DFT results

formula, system, theory, nearest Rh neighbor distance of the Ru solute [Å], net Bader charge of the Ru solute [e], magnetic moment of the Ru solute (Hirshfeld) [Bohr magnetons], Voronoi polyhedral volume of the Ru solute atom [Å³]
Ru at the Σ9 (221)[1-10] symmetric tilt grain boundary in fcc Rh, "most stable site, one solute atom per 0.87 nm²", r²SCAN, 2.65, 0.27, 0.00, 13.5